{"formula": "ordered Ge0.5Si2.5N4", "sg": "I-4, no. 82", "case": "neutral germanium antisite on the silicon site (GeSi) (site 2 of 2), 28-atom supercell, referenced to the pure elements", "xc": "DFT (LDA)", "formation energy [eV]": 2.55}
{"formula": "NaLiNb2O6", "sg": "R3, no. 146", "case": "neutral lithium-site vacancy (VLi), 40-atom supercell, referenced to the pure elements", "xc": "RPBE", "remark": "doubtful: it includes the strain energy of another functional's geometry", "formation energy [eV]": 4.73}
{"formula": "ScInN2", "sg": "P4/mmm", "case": "neutral Sc vacancy, 32-atom cell, from the pure elements", "xc": "DFT-r2SCAN", "remark": "doubtful", "formation energy [eV]": 9.48}
{"formula": "ZrHf2N4", "sg": "Pm, no. 6", "case": "neutral interstitial nitrogen (N_i), 28-atom supercell, referenced to the pure elements", "xc": "SevenNet-l3i5 (machine-learned potential)", "formation energy [eV]": 1.07}
{"formula": "BiSb3Te6", "sg": "Cm, no. 8", "case": "neutral antimony-site vacancy (VSb) (site 2 of 3), 30-atom supercell, referenced to the pure elements", "xc": "revPBE", "remark": "doubtful: it includes the strain energy of another functional's geometry", "formation energy [eV]": 1.37}
{"formula": "SnSi4C5", "sg": "R3m", "case": "neutral Sn vacancy, 40-atom cell, from the pure elements", "xc": "PW91", "remark": "doubtful: it includes the strain energy of another functional's geometry", "formation energy [eV]": 3.75}
{"formula": "TiTaAl6", "sg": "P4/mmm, no. 123", "case": "neutral aluminum-site vacancy (VAl) (next to 8 Al and 4 Ti), 32-atom supercell, referenced to the pure elements", "xc": "DFT-r2SCAN", "formation energy [eV]": 2.43}
{"formula": "β-trisilicon tetranitride", "sg": "P63/m, no. 176", "case": "neutral lithium interstitial (Li_i), silicon-rich, 28 atoms/cell", "xc": "DFT-PBEsol", "formation energy [eV]": 2.01}
{"formula": "ordered Sn0.2Ge0.8", "sg": "C2/m, no. 12", "case": "neutral tin antisite on the germanium site (SnGe) (site 2 of 4), germanium-rich, 30 atoms/cell", "xc": "DFT-r2SCAN", "formation energy [eV]": -0.06}
{"formula": "Al4As2SbP", "sg": "R3m, no. 160", "case": "neutral arsenic-site vacancy (VAs) (site 1 of 2), 32-atom supercell, referenced to the pure elements", "xc": "DFT-PBEsol", "remark": "doubtful: it includes the strain energy of another functional's geometry", "formation energy [eV]": 3.50}
{"formula": "Cu2Sb-type MnAlGe", "sg": "P4/nmm", "case": "neutral Al vacancy, 24-atom cell, from the pure elements", "xc": "DFT-PBEsol", "formation energy [eV]": 1.46}
{"formula": "α-quartz germanium oxide", "case": "neutral interstitial oxygen (O_i), oxygen-rich, 27 atoms/cell", "xc": "DFT (LDA)", "remark": "doubtful: it includes the strain energy of another functional's geometry", "formation energy [eV]": 1.43}
{"formula": "NbMoSSe3", "sg": "P3m1, no. 156", "case": "neutral niobium-site vacancy (VNb), 24-atom supercell, referenced to the pure elements", "xc": "rev-vdW-DF2", "formation energy [eV]": 3.93}
{"formula": "Mo2SSeTe2", "sg": "P3m1, no. 156", "case": "neutral selenium antisite on the tellurium site (SeTe) (site 2 of 2), 24-atom supercell, referenced to the pure elements", "xc": "LAK", "remark": "doubtful: it includes the strain energy of another functional's geometry", "formation energy [eV]": -1.02}
{"formula": "Na2SO4 (anhydrous sodium sulfate)", "sg": "Cmcm, no. 63", "case": "neutral sodium-site vacancy (VNa) (4-fold site), 28-atom supercell, referenced to the pure elements", "xc": "MACE-MPA-0 (machine-learned potential)", "formation energy [eV]": 4.04}
{"formula": "ordered Hf0.5Zr0.5Se2", "sg": "I-4m2, no. 119", "case": "neutral selenium-site vacancy (VSe) (next to 1 Hf and 2 Zr), 30-atom supercell, referenced to the pure elements", "xc": "DFT-PBE", "formation energy [eV]": 2.28}